DFT results

Compound & Space group & System & Functional & Remark & Result \\
\hline
NbSi4Ti2V & Pmmm, #47 & - & r2SCAN & - & N(E) within ~0.2 eV of E_F 0.499 states/eV per atom \\
ordered Ge0.125Si0.875 & Pm, #6 & - & AM05 & - & calculated E_g^dir 0.336 eV \\
ordered Cd0.5Zn0.5Te & P-4m2, #115 & - & PBE+D3 & - & calculated band gap E_g 0.86 eV \\
Cu3In & P-3m1, #164 & at 2 GPa & LDA & doubtful & N(E) within ~0.2 eV of E_F 0.306 states/eV per atom \\